First-principles data

Compound & Functional & Remark & Distance to the nearest Cu atom (at the easiest hop's saddle) [Å] & Height above the clean surface's outermost atom (at the easiest hop's saddle) [Å] & Bader charge (at the easiest hop's saddle) [e] & Magnitude of its Hirshfeld spin moment (at the easiest hop's saddle) [μB] \\
\hline
single Cu adatom on the Cu_0.75Mg_0.25 surface alloy on Cu(100) (alloyed in the top layer only) & r2SCAN+rVV10 & the added element's arrangement is assumed & 2.22 & 1.58 & -0.40 & 0.00 \\